First-principles data

compound; space group; theory; remark; net magnetization [Bohr magnetons per atom]
La3Mo2N6; I4/mmm; r²SCAN; -; 0.00
niobium beryllium boride (Nb3Be2B2); No. 71; r²SCAN; -; 0.00
silver nitrate; No. 167; r2SCAN+rVV10; -; 0.00
lutetium yttrium sulfide (LuYS2); No. 123; r²SCAN; -; 0.00
LiNiAl2 intermetallic; No. 194; r²SCAN; -; 0.00
titanium gold carbide (Ti2AuC); No. 194; r²SCAN; -; 0.00
Hf2TlC; P63/mmc; r²SCAN; -; 0.00
magnesium titanium oxide (Mg2Ti3O8); No. 12; r²SCAN; -; 0.00
Al1 Be7 F30 K8 Li5; No. 25; r2SCAN+rVV10; -; 0.00
barium platinum phosphide (BaPt2P4); No. 139; r²SCAN; -; 0.00
Ba2BiScO6; Fm-3m; r2SCAN+rVV10; -; 0.00
sodium holmium titanium oxide (NaHoTi2O6); No. 57; r²SCAN; 4f moments left out; 0.00
B1 F5 Hg3; No. 1; optB86b-vdW; -; 0.00
C4 Ca1 N4 S4 Zn1; No. 82; r²SCAN; -; 0.00
phenakite-type lithium selenate; -; r²SCAN; -; 0.00
cesium sodium lithium chloride (CsNaLiCl3); No. 44; r²SCAN; -; 0.00
silver palladium oxide (Ag2PdO2); No. 71; r²SCAN; -; 0.00
barium nickel phosphide (BaNiP); No. 194; r²SCAN; -; 0.00
As1 P1 Ru1; No. 10; r²SCAN; -; 0.00
titanium hydride (Ti2H3); No. 132; r²SCAN; -; 0.00
palladium beryllium arsenide (PdBeAs); No. 216; r²SCAN; -; 0.00
In2 Sb1 Te1; No. 123; r²SCAN; -; 0.00
tantalum rhodium hydride (Ta3RhH); No. 131; r2SCAN+rVV10; -; 0.00
Cs6Ge3Br2Cl10; Cm; r2SCAN+rVV10; -; 0.00